formula  symmetry  case  functional  remark  ionization energy [eV]
Ga₅P₂As₂Sb  C2  (100)-oriented surface, 13.4-Å-thick slab  PBEsol+D3(BJ)  -  4.70
tin arsenide  R3m  sheet, 1 layer thick  HSE06+D3(BJ)  -  5.78
MgZnO₂  Pmmn  (100)-oriented surface, 9.0-Å-thick slab  PBEsol  -  4.89
InTaOBr₄  C2  sheet, 2L  r2SCAN+rVV10  -  6.30
In₂Ga₄Te₅Se  -  Ga_In[0] center (next to 1 Ga, 2 Se and 1 Te) in a sheet, 36-atom simulation cell  HSEsol  doubtful  5.60
Hg₂ZnS₃  Cmc2₁  (100)-oriented surface, 18.1-Å-thick slab  HISS  -  6.63
Ti₂V₂GaS₈  Imm2  (110)-oriented surface, 9.7-Å-thick slab  HISS  -  6.35
HgGeSe  P2₁/m  (100)-oriented surface, 7.9-Å-thick slab  HISS+SOC  -  4.85
ZrMoSe₄  Cm  sheet, 1 layer thick  HSE03  -  6.17
Ca₃Ag₂F₈  P2/m  (001)-oriented surface, 9.6-Å-thick slab  vdW-DF3-opt1  -  6.41
MgBeZnTe₃  P3m1  (112̄0)-oriented surface, 10.6-Å-thick slab  r2SCAN  -  5.64
Sr₂OTe  Cmcm  (010)-oriented surface, 14.6-Å-thick slab  PBEsol  -  2.38
Hf₂PtSe₄Te₂  Cm  sheet, 2L  HSE06+D3  doubtful  5.17
RhTaO₄  P2/c  (001)-oriented surface, 7.7-Å-thick slab  r2SCAN  -  5.96
InGa₂BAs₄  Cm  (010)-oriented surface, 3.9-Å-thick slab  LDA  -  5.44
WMo₄S₄Se₆  -  Te_Se center (site 1 of 6) in a sheet, sublattice concentration 1/12  LDA  doubtful  6.02
NaGaAs  C2/m  (001)-oriented surface, 14.2-Å-thick slab  HISS  -  3.20
Al₂PAs  Pmn2₁  (100)-oriented surface, 9.8-Å-thick slab  r2SCAN  -  5.87
CdSiP2  I-42d  (110) surface, 6.0 Å film  r2SCAN  -  5.52
LiCdPSe4  I-4  (100) surface, 9.3 Å film  HISS+SOC  -  6.79
wurtzite boron phosphide  -  (101̄0)-oriented surface, 13.8-Å-thick slab  r2SCAN+D4  -  5.09
HfZrVS₆  P312  sheet, 1 layer thick  HISS  -  7.18
BeHgS₂  Pmn2₁  (100)-oriented surface, 5.5-Å-thick slab  LDA  -  6.29
IrSiTe  P21/c  (010) surface, 12.5 Å film  HSE06  -  5.26
Sr2ScSbO6  -  (010) film, about 11 Å thick, with Se for the outermost O  HISS+SOC  -  6.81
GaAl2AsSb2  Cm  (010) surface, 4.2 Å film  WC  -  5.21
TiMo₂S₅Se  -  sheet  LDA  doubtful  6.19
YTaN₂O  Pmc2₁  (110)-oriented surface, 9.0-Å-thick slab  mBEEF  -  4.71
Ba₂CaSeO₆  Fm3̄m  (110)-oriented surface, 11.5-Å-thick slab  PBEsol  -  5.10
In₅P₄Sb  -  (010) film, ~11 Å thick ({110} of the parent cubic lattice)  HSEsol  -  5.01
BiSF  -  sheet  PBEsol  doubtful  7.04
MgS₂  Pa3̄  (001)-oriented surface, 9.1-Å-thick slab  r2SCAN  -  5.80